Calculated properties

We ran PBEsol on InAlNi2Ta2 [P-4m2, No. 115] and found that its second-order elastic constant C44 is 77.85 GPa, its Poisson's ratio (Hill) is 0.281, its speed of sound (longitudinal, polycrystalline) is 5.182 km/s, its v_t (polycrystal) is 2.859 km/s and its Θ_D (elastic) is 373.3 K.

We ran PBEsol on PbFeSi [Ima2, No. 46] (remark: not the ground state) and found that its density of states within about 0.2 eV of the Fermi energy is 0.547 states/eV per atom, its spin polarization near E_F is -20.90 % and its largest single-site spin moment (m_max) is 1.423 μB.

We ran HSE06 on Al4NiTiRu2 [P4mm, No. 99] and found that its density of states within about 0.2 eV of the Fermi energy is 0.312 states/eV per atom.

We ran HSE06 on CdBe2S2Se [R3m] and found that its calculated direct band gap is 2.038 eV.

When velikite (SnHgCu2S4) (at a pressure of 4 GPa) is calculated with LDA, the volume is 19.4 Å3/atom.

We ran WC on Al8GaInAs4P6 [Pm, No. 6] (under biaxial strain of -0.75% in the (001) plane) (remark: doubtful) and found that its electron band mass is 0.32 mₑ.

When Be2Cd3STe4 [Cm, No. 8] is calculated with OFR2, the electron band mass is 0.15 mₑ.

We ran r2SCAN on SnSrCs2GeTe4 [Cm, No. 8] and found that its calculated density is 4.847 g cm⁻³, its ⟨d_NN⟩ is 3.106 Å, its a-axis length is 18.98 Å, its lattice parameter b is 4.434 Å, its c-axis length is 9.673 Å and its angle between the a and c axes of the conventional cell is 117.4 deg.